Within DFT (PBEsol), orthorhombic Fr2MgSe2 in Ibam is found to have an average electron effective mass of 0.20 m_0. Experiment gives InSb (F-43m) a band gap of 0.17 eV (sphalerite, 300 K, direct). Within hybrid DFT (HSE06), InSb-I is found to have a calculated maximum bandgap in the neighbourhood of the Fermi energy of 0.430 eV and a calculated occupied-unoccupied gap of 0.430 eV. A (0 1 0) slab of orthorhombic CoPS in Pmn2_1 (film thickness 8.7 Å) was studied in PET-OMat-S (machine-learned potential), where its surface energy σ equals 1.27 J m⁻². Within DFT (PBEsol), neutral interstitial Rb (Rb_i) in cubic Rb2SeCl6 in Fm-3m (simulation box of 36 atoms) is found to have a net spin magnetization integrated over the cell of 1 Bohr magnetons and a maximum spin magnetic moment on a single atom of 0.387 Bohr magnetons.